With r²SCAN, we obtain for manganese iron cobalt antimonide (Mn<sub>3</sub>FeCo<sub>4</sub>Sb<sub>2</sub>) (I4/mmm, No. 139) (remark: the magnetic order is undecided) a net spin moment of 1.95 Bohr magnetons per atom.
With r²SCAN, we obtain for hafnium platinum germanide (HfPtGe) (P6<sub>3</sub>mc, No. 186) a net spin moment of 0.00 Bohr magnetons per atom.
Calculations on BaLaPd4GeSi3 (P4/nmm) with r²SCAN yield a net spin moment of 0.00 Bohr magnetons per atom.
With r2SCAN+rVV10, we obtain for Ca2CuSbTe (P63/mmc) a net spin moment of 0.00 Bohr magnetons per atom.